DFT (r2SCAN) run on rhombohedral Sc₃GaO₆ [#146] finished: theoretical smallest direct gap = 5.130 eV
PET-OMat-S (machine-learned potential) run on cubic titanium orthosilicate (TiSiO₄) [#216], at 5 GPa finished: lowest optical phonon at the zone centre (negative if imaginary) = -113.0 cm⁻¹
DFT-PBEsol run on monoclinic CrPt₂CoO₄ [#12], -0.75% biaxial strain in the (001) plane finished: lattice constant a = 12.03 Å, lattice constant b = 2.834 Å, lattice constant c = 4.929 Å, density = 11.26 g/cm³, mean distance to the nearest neighbour = 1.926 Å, shortest distance from O to its first shell of neighbours = 1.900 Å
GFN1-xTB (tight binding) run on trigonal W₂ZrS₆ [#156], -1.5% biaxial strain in the (0001) plane finished: density of states within about 0.2 eV of the Fermi level = 0.135 states/eV per atom, energy relative to the unstrained cell = 5.557 meV/atom, mean in-plane stress, positive in tension = -3.356 GPa
DFT-PBE run on orthorhombic Sr₂ZrTiO₆ [#38] finished: lattice constant a = 8.019 Å, lattice constant b = 5.800 Å, lattice constant c = 5.877 Å, density = 4.986 g/cm³, mean distance to the nearest neighbour = 2.078 Å
DFT-PBE run on ZrMoN2 [P-6m2], +0.5% biaxial strain in the (0001) plane finished: density of states within about 0.2 eV of the Fermi level = 0.257 states/eV per atom, mean Fermi velocity = 2.447 10⁵ m/s
DFT-PBE run on Sr2TiRuO6 [I4/m] finished: spin polarisation near the Fermi level = -79.61 %
AM05 run on hexagonal V₁₀Pb₃Si₃ [#189] finished: density of states within about 0.4 eV of the Fermi level = 0.874 states/eV per atom
DFT-PBEsol run on orthorhombic TiSiGe [#22] finished: density of states within about 0.2 eV of the Fermi level = 0.365 states/eV per atom
DFT-PBEsol run on 1T-palladium ditelluride, +2.4% biaxial strain in the (0001) plane finished: lattice constant a = 4.136 Å, lattice constant c = 4.929 Å, density = 8.223 g/cm³, mean distance to the nearest neighbour = 2.719 Å, shortest distance from Pd to its first shell of neighbours = 2.719 Å, longest distance from Pd to its first shell of neighbours = 2.719 Å; vs observed: unstrained PdTe2 (Cd(OH)2 (C6) type, P-3m1): density 8.3 g/cm³ (single crystal, X-ray density); unstrained PdTe2 (Cd(OH)2 type, P-3m1): a = 4.037, c = 5.126 Å (293 K, X-ray powder diffraction)
DFT (r2SCAN) run on Ni2Cu3 [C2/m], -2.4% biaxial strain in the (001) plane (remark: doubtful) finished: density of states within about 0.2 eV of the Fermi level = 0.695 states/eV per atom
MACE-MPA-0 (machine-learned potential) run on PtCu3 [Pm-3m] finished: volume = 13.0 Å³/atom
DFT (r2SCAN) run on Sr2NiAl3O8 [P21] finished: largest spin moment on one atom = 1.960 μB
DFT (r2SCAN) run on tetragonal Ca₂TaSnO₆ [#123] finished: density of states within about 0.2 eV of the Fermi level = 0.389 states/eV per atom
PET-OMat-S (machine-learned potential) run on CoAg2Al [R-3m] finished: elastic constant C44 = 28.05 GPa, Poisson's ratio (Hill average) = 0.373, longitudinal speed of sound in a polycrystal = 4.377 km/s, transverse speed of sound in a polycrystal = 1.969 km/s, elastic Debye temperature = 264.5 K
PBE+D3(BJ) run on trigonal SnNbS₂Se₂ [#156], at 2 GPa finished: lattice constant a = 3.480 Å, lattice constant c = 11.69 Å, density = 5.875 g/cm³, mean distance to the nearest neighbour = 2.573 Å, shortest distance from Nb to its first shell of neighbours = 2.478 Å, longest distance from Nb to its first shell of neighbours = 2.617 Å
SevenNet-0 (machine-learned potential) run on hexagonal K₅NaS₃ [#189] finished: energy of formation = -0.95 eV/atom
DFT (LDA) run on MgCdZn4O6 [R3] finished: mean electron mass = 0.17 m_e
DFT-PBEsol run on monoclinic SnMoSe₄ [#10] finished: theoretical band gap = 0.00 eV
DFT (LDA) run on monoclinic ordered W₀.₅Mo₀.₅O₂ [#8], at 4 GPa finished: hole mass (harmonic mean over directions) = 0.407 m_e
optB88-vdW run on trigonal ordered Sn₀.₅Si₀.₅Pb₂ [#156], at 4.5 GPa finished: volume = 34.6 Å³/atom
DFT-PBEsol run on Sn₃S₂Se₄, 2D form, +0.8% biaxial strain in its plane finished: theoretical smallest direct gap = 0.854 eV
PBE+D3(BJ) run on trigonal HfSSe [#156], +1.5% uniaxial strain along [1-100] finished: lowest optical phonon at the zone centre (negative if imaginary) = 107.2 cm⁻¹
DFT-PBEsol run on monoclinic TaMoCo₃Ni₃ [#6], -0.75% biaxial strain in the (001) plane finished: density of states within about 0.2 eV of the Fermi level = 0.651 states/eV per atom, energy relative to the unstrained cell = 2.072 meV/atom, mean in-plane stress, positive in tension = -4.102 GPa